Calculated properties

Formula, Symmetry, System, observed, Functional, Remark, E_f [eV/atom]
rock-salt InN, Fm-3m, -, InN (P63mc): formation enthalpy -4.2 kcal/mol (298 K), GGA-PBEsol, -, 0.16
Ru-Ni compound RuNi3, Pmmn, -, -, GGA-PBEsol, -, 0.11
In3Se2S, Cm, -, -, vdW-DF-cx, doubtful: it includes the strain energy of another functional's geometry, -0.50
Sn2GeSi, R3m, -, -, r²SCAN, doubtful: it includes the strain energy of another functional's geometry, 0.07
β-InSe, -, "2D sheet, 1L", -, LDA, -, -0.44
calcium magnesium sulfide CaMgS2, R-3m, -, -, GGA-PBE, -, -1.78
Sc2Nb2BC, Cm, -, -, PET-OMAD-S (machine-learned potential), -, -0.34
HfZrV2H8, R-3m, -, -, GGA-PBE, -, -0.31